First-principles data

DFT (r2SCAN) run on YPd7Ge2 (space group I4/mmm) finished: bulk modulus K = 147 GPa
r2SCAN+rVV10 run on AuNb2S6 (space group C2/m) finished: bulk modulus K = 47 GPa
r2SCAN+U run on AgCoPO4 (space group P-1) finished: bulk modulus K = 92 GPa
DFT (r2SCAN) run on Mg2Rh5GaSi2 (space group P4/mbm) finished: bulk modulus K = 173 GPa
DFT (r2SCAN) run on FeNiRh2 (space group P4/mmm) finished: bulk modulus K = 213 GPa
DFT (r2SCAN) run on Mn3CoAs2 (space group P-4m2) finished: bulk modulus K = 94 GPa
r2SCAN+rVV10 run on C4H6N4 (space group C2/c) finished: bulk modulus K = 17 GPa
DFT (r2SCAN) run on IrPd2Zn3 (space group P4/mmm) finished: bulk modulus K = 181 GPa
DFT (r2SCAN) run on SnTaS2 (space group P63/mmc) finished: bulk modulus K = 79 GPa
DFT (r2SCAN) run on Co5MnS8 (space group F-43m) finished: bulk modulus K = 106 GPa
DFT (r2SCAN) run on Mg2IrSi (space group P63/mmc) finished: bulk modulus K = 117 GPa
DFT (r2SCAN) run on double perovskite Pr2MgIrO6 finished: bulk modulus K = 168 GPa
DFT (r2SCAN) run on Mg3TiAu4 (space group Pmmm) finished: bulk modulus K = 103 GPa
DFT (r2SCAN) run on YRuPO (space group P4/nmm) finished: bulk modulus K = 124 GPa
DFT (r2SCAN) run on Sc3PtAl3Ge2 (space group P-62m) finished: bulk modulus K = 114 GPa
DFT (r2SCAN) run on Cu2AsS4 (space group I-42m) finished: bulk modulus K = 44 GPa